Ti3RuO8 (Immm), neutral O vacancy, O-rich by r2SCAN meta-GGA -> energy of formation 3.68 eV
Na2Cu4S3 (C2/m), neutral Cu vacancy, Cu-rich by r2SCAN meta-GGA -> energy of formation -0.59 eV
NaSr2Nb2O7 (I4/mmm), neutral O vacancy, O-rich by r2SCAN meta-GGA -> energy of formation 6.29 eV
Mg3Hg2Se5 (I-4m2), neutral Se vacancy, Se-rich by r2SCAN+rVV10 -> energy of formation 1.58 eV
ScSb3Te6 (P21/m), neutral Sb vacancy, Sb-rich by r2SCAN+rVV10 -> energy of formation 0.07 eV
Cd3BeTe4 (I-42m), neutral Cd vacancy, Cd-rich by r2SCAN+rVV10 -> energy of formation 2.74 eV
Ba3Ag4Bi4 (Immm), neutral Ba vacancy, Ba-rich by r2SCAN meta-GGA -> energy of formation 3.13 eV
Cd2ZnTe2Se (Cmc21), neutral Cd vacancy, Cd-rich by r2SCAN+rVV10 -> energy of formation 2.89 eV
Co6AlSi (P4/mmm), neutral Co vacancy, Co-rich by r2SCAN meta-GGA -> energy of formation 1.21 eV
Na2AgP (P63/mmc), neutral Ag vacancy, Ag-rich by r2SCAN meta-GGA -> energy of formation 0.36 eV
Na2ZnS2 (Ibam), neutral Zn vacancy, Zn-rich by r2SCAN meta-GGA -> energy of formation 3.27 eV
spinel cadmium thioaluminate, neutral S vacancy, S-rich by r2SCAN+rVV10 -> energy of formation 3.29 eV
La3Ni2Si2N3 (I4/mmm), neutral N vacancy, N-rich by r2SCAN meta-GGA -> energy of formation 2.58 eV
Cu9Ta16O48 (Fmmm), neutral O vacancy, O-rich by r2SCAN meta-GGA -> energy of formation 4.03 eV
PtSnSb (P2/m), neutral Sn vacancy, Sn-rich by r2SCAN meta-GGA -> energy of formation 1.98 eV
GdNi7O12 (Im-3), neutral O vacancy, O-rich by r2SCAN meta-GGA -> energy of formation 2.17 eV
Ba2CdAs2 (Cmc21), neutral Cd vacancy, Cd-rich by r2SCAN+rVV10 -> energy of formation 2.20 eV
MgCd4O5 (I4/m), neutral O vacancy, O-rich by r2SCAN meta-GGA -> energy of formation 2.68 eV
TiTa2N (P4/nmm), neutral N vacancy, N-rich by r2SCAN meta-GGA -> energy of formation 3.55 eV
tetragonal spinel manganese orthotitanate, neutral O vacancy, O-rich by r2SCAN+U -> energy of formation 5.60 eV
brannerite-type zinc metavanadate, neutral vanadium vacancy, V-rich by r2SCAN+U -> energy of formation 10.57 eV
rhombohedral lanthanum gallate (R-3c), neutral Ga vacancy, Ga-rich by r2SCAN meta-GGA -> energy of formation 9.07 eV
Ti3N2 (Immm), neutral N vacancy, N-rich by r2SCAN meta-GGA -> energy of formation 4.31 eV
ZrTaN3 (Ibca), neutral N vacancy, N-rich by r2SCAN meta-GGA -> energy of formation 3.08 eV